r2SCAN ΔSCF on r2SCAN+rVV10 geometries predicts that a surface Ti atom (bonded to 6 O; 1.5 Å below the adsorbate-free surface's top heavy atom) beside reacted NF3 (split into NO (with O from the slab, with no bond to the surface) and 3 × F (on Ti)) on hydroxylated anatase TiO₂(001) surface (4.7 terminal OH/nm²) (surface concentration Γ = 0.78 nm⁻²) (remark: its lab check passed, but had no case like this; the real surface's full reconstruction is left out; its calibration, in a metal, may not carry over; other products may be lower; less sure for a transition metal in a compound) has a Ti 2p3/2 core ionization energy (relative to the vacuum level of the surface with no adsorbate, calibrated using one experimental peak) of 463.45 eV. r2SCAN ΔSCF on r2SCAN+rVV10 geometries predicts that a surface Ti atom (bonded to 3 N, and to 2 F of the adsorbate; 1.0 Å above the adsorbate-free surface's top heavy atom) beside reacted F2 (split into 2 × F (on Ti)) on TiN(111) slab capped by a complete layer of NH in place of the next N plane (surface concentration Γ = 1.08 nm⁻²) (remark: its lab check passed, but had no case like this; an idealized termination; its calibration, in a metal, may not carry over; other products may be lower) has a BE(Ti 2p3/2) relative to the Fermi edge with single-line experimental calibration of 456.29 eV.